First-principles data

C13H13N3O2 (space group P21, no. 4) was studied in r2SCAN+rVV10 shifted to the HSE06 gap, where its refractive index (589 nm, 24° from c) equals 1.61, its n_b(589 nm) equals 1.77 and its refractive index at 589 nm in a direction 43° from the a axis equals 1.87. Within r2SCAN+rVV10 shifted to the HSE06 gap, C20H20I2N8 (space group P-1, no. 2) is found to have a refractive index at 589 nm in a direction 45° from the a axis of 1.67, a n (λ = 589 nm, E at 36° to b) of 1.76 and a refractive index at 589 nm in a direction 49° from the a axis of 2.33. Within r2SCAN+rVV10 shifted to the HSE06 gap, C14H19NO3S (space group P-1) is found to have a photon energy at which the direct absorption coefficient reaches 1 μm⁻¹ of 4.89 eV, a theoretical absorption onset energy minus bandgap of 0.00 eV, a photon energy at which the direct absorption coefficient reaches 10 μm⁻¹ of 4.92 eV, a direct absorption coefficient at 589 nm of 0.00 per μm and an ideal solar cell efficiency η (thickness L = 0.5 μm, direct absorption) of 0.0 %. Bi2MgO5 (space group P21/c, no. 14) was studied in r2SCAN shifted to the HSE06 gap, where its theoretical absorption onset energy minus bandgap equals 0.22 eV, its photon energy at which the direct absorption coefficient reaches 10 μm⁻¹ equals 2.45 eV, its direct absorption coefficient at 589 nm equals 0.00 per μm and its ideal solar cell efficiency η (thickness L = 0.5 μm, direct absorption) equals 14.9 %. Within r2SCAN shifted to the HSE06 gap, Cs2CO3 (space group P63/mmc) is found to have a photon energy at which the direct absorption coefficient reaches 1 μm⁻¹ of 6.38 eV, a theoretical absorption onset energy minus bandgap of 1.49 eV, a photon energy at which the direct absorption coefficient reaches 10 μm⁻¹ of 7.18 eV, a direct absorption coefficient at 589 nm of 0.00 per μm and an ideal solar cell efficiency η (thickness L = 0.5 μm, direct absorption) of 0.0 %. Sc2Ni2BiSb (space group Pm) was studied in r2SCAN meta-GGA, where its 46 component of the elastic stiffness tensor in Voigt notation equals 0.0 GPa. Within r2SCAN+rVV10, C12H11NO3S2 (space group P21) is found to have a theoretical direct gap E_g^dir of 3.26 eV. Within r2SCAN shifted to the HSE06 gap, Hf3Ni4Bi2Sb2 (space group I-42m, no. 121) is found to have a long-wavelength refractive index of 4.27, an electronic dielectric constant of 18.2, a refractive index n (λ = 589 nm) of 5.44, a zero-frequency electronic birefringence Δn(0) of 0.003, a birefringence at a wavelength of 589 nm of 0.015 and a photon energy at which the direct absorption coefficient reaches 1 μm⁻¹ of 1.33 eV. Within r2SCAN+rVV10, C19H14NOPS (space group P-1, no. 2) is found to have a V_zz at the N nucleus of -8.35 ×10²¹ V/m², an electric field gradient asymmetry η at the nitrogen nucleus of 0.16, an absolute value of eQV_zz/h at the nitrogen nucleus of 4.13 MHz, a highest-frequency N NQR line of 3.26 MHz, a V_zz at the S nucleus of 15.9 ×10²¹ V/m² and an electric field gradient asymmetry η at the sulfur nucleus of 0.64. Mn(CO3)2 (space group R-3) was studied in r2SCAN with spin–orbit coupling, where its magnetic anisotropy constant K equals 0.047 MJ/m³, its magnetic anisotropy energy (MAE) equals 0.027 meV per magnetic atom and its spin part of the magnetisation equals 0.39 T. Sr2Cu3AgGe4 (space group P-4m2, no. 115) was studied in r2SCAN meta-GGA, where its width of the hyperbolic region equals 0.00 eV and its average interband contribution to Im(ε) in the 800–2500 nm range equals 30. PbUF7 (space group P-1, no. 2) was studied in r2SCAN+rVV10, where its magnetisation μ_0M equals 0.090 T. Within r2SCAN meta-GGA, LaRh2Al10 (space group Cmcm, no. 63) is found to have an enthalpy of formation of -0.6 eV atom⁻¹. Within r2SCAN meta-GGA, YMgAgIn (space group F-43m, no. 216) is found to have an unscreened plasma frequency of 5.20 eV, a √⟨v_F²⟩ of 8.64 ×10⁵ m/s and a ρλ of 15.8 ×10⁻¹⁶ Ω m². ordered SnTe0.5Se0.5 (space group R3m, no. 160) was studied in r2SCAN+rVV10, where its nearest-neighbour bond length d(Sn–Se) equals 2.84 angstrom and its nearest-neighbour bond length d(Sn–Te) equals 2.96 angstrom. Li2CaPuCl8 (space group P-1, no. 2) was studied in r2SCAN+rVV10, where its net spin moment equals 0.3 μB per atom. Within r2SCAN+U+rVV10, NpTiI6 (space group P-31m, no. 162) is found to have an electron effective mass in the ab plane of 6.6 m_0 and an electron effective mass along c of 2.1 m_0. Within r2SCAN meta-GGA, YZn3Ga2 (space group Immm, no. 71) is found to have a width of the hyperbolic region of 0.00 eV and an average interband contribution to Im(ε) in the 800–2500 nm range of 38. Within r2SCAN+U, Mn3WO6 (space group R3, no. 146) is found to have a K_0 of 144 GPa. Sr2PuNbO6 (space group C2/m) was studied in r2SCAN meta-GGA, where its enthalpy of formation equals -3.2 eV atom⁻¹. Within r2SCAN meta-GGA, K2(O2)Cl (space group I4/mmm, no. 139) is found to have a net spin moment of 0.0 μB per atom. Within r2SCAN meta-GGA, YCuSeS (space group P3m1, no. 156) is found to have an average Bader charge of Y of 1.97 e, an average Bader charge of Cu of 0.44 e, an average Bader charge of Se of -1.13 e and an average Bader charge of S of -1.28 e. NiCr2Se4 (space group C2/m, no. 12) was studied in r2SCAN shifted to the HSE06 gap, where its long-wavelength refractive index equals 3.96, its electronic dielectric constant equals 15.7, its refractive index n (λ = 589 nm) equals 3.49, its zero-frequency electronic birefringence Δn(0) equals 0.382, its birefringence at a wavelength of 589 nm equals 1.114 and its photon energy at which the direct absorption coefficient reaches 1 μm⁻¹ equals 1.04 eV. BaSn4Sb2 (space group R-3m, no. 166) was studied in r2SCAN+rVV10, where its electronic density of states N(E_F) with SO coupling equals 0.35 per eV per atom.